DFT results

SrAg<sub>2</sub>, (110) film, ca. 8 Å thick, outermost silver exchanged for zinc / DFT (PBEsol) (remark: doubtful) / DOS near E<sub>F</sub> (about ±0.2 eV) 0.499 states/eV per atom
Ti<sub>2</sub>CoCu(010) (space group No. 11), 7.5 Å thick / DFT (LDA) / work function φ 3.95 eV
TiPtGe2 (space group Pmn21) / PET-MAD-S 1.6 (machine-learned potential) / bulk modulus 122 GPa
Mn2SSe (space group P3m1), (11-20) surface, 8.0 Å film / PET-OMat-S (machine-learned potential) (remark: not the ground state) / γ<sub>surf</sub> 0.37 J/m²
Ga<sub>3</sub>P<sub>2</sub>As(010) (space group No. 44), 5.8 Å thick / DFT (PBEsol) / ionization energy 5.11 eV
AuCd (space group P-6m2), (11-20) surface, 10.6 Å film / DFT (PBEsol) / DOS near E<sub>F</sub> (about ±0.2 eV) 0.335 states/eV per atom
MgBi<sub>2</sub>TiS<sub>6</sub> (space group No. 146), Zn<sub>Bi</sub> (site 2 of 2), 1 of 6 replaced / DFT (PBEsol) (remark: doubtful) / total spin moment m<sub>s</sub> of the cell 0.237 μB / highest spin moment of any atom 0.014 μB
Sc<sub>5</sub>AlN<sub>6</sub> (space group No. 157) / PET-OMAD-S (machine-learned potential) / E<sub>f</sub> -1.83 eV per atom
WMoSe<sub>4</sub> (space group No. 12), sheet, 2-layer slab / PBE+D3(BJ) / average nearest-neighbor distance 2.533 Å / geometric thickness (center to center of the outermost atoms) 9.760 Å / average interlayer distance d 6.396 Å
bcc Fe (space group Im-3m) / LDA (VWN) / DOS near E<sub>F</sub> (about ±0.2 eV) 1.002 states/eV per atom / Fermi-surface average of v<sub>F</sub> 3.958 10⁵ m/s / spin polarisation near the Fermi level 44.49 % / highest spin moment of any atom 2.165 μB; vs expt.: ordered moment = 2.2 μB (bcc, for Fe, 0 K, neutron diffraction)
Ta<sub>2</sub>TiMoC<sub>2</sub> (space group No. 156), W<sub>Ti</sub>, 1 of 4 replaced / SevenNet-0 (machine-learned potential) / substitution energy E<sub>sub</sub> 0.56 eV
MnP<sub>2</sub>GeSe<sub>6</sub>, neutral Ge<sub>P</sub> in a sheet, 30-atom supercell / hybrid DFT (HSE06) / CBM depth below vacuum 5.47 eV
α-quartz germanium dioxide(0001) (space group No. 154), 5.8 Å thick / DFT (PBE) / ionization energy 8.18 eV
Ta<sub>2</sub>Mo (space group No. 69) / DFT (PBE) (remark: without LO-TO splitting) / highest phonon wavenumber at q = 0 (without LO–TO splitting) 194 cm⁻¹
FeIrCo<sub>12</sub> (space group No. 148) / DFT (PBEsol) (remark: doubtful) / DOS near E<sub>F</sub> (about ±0.4 eV) 1.250 states/eV per atom
Co<sub>2</sub>GeSi(100) (space group No. 4), 9.0 Å thick / DFT (PBEsol) / γ<sub>surf</sub> 1.76 J/m²